GGA-PBEsol predicts that the band of the rock of CH3 bonded to Si (the highest in wavenumber of 3 such; 3 modes per cell) at the reacting site before the step O-SiMe3* + SiH2(NEt2)2 → O-SiH2(NEt2)* + SiMe3(NEt2) (earlier: SiMe3(NMe2) binds at O-H and loses NMe2 as HNMe2) on (101) surface of α-cristobalite SiO2 with 4.9 Q³ silanols/nm² (computational cell 1.6 nm² in area) (remark: not checked against measurements) has an infrared band strength per cell for out-of-plane polarisation of 50 km/mol.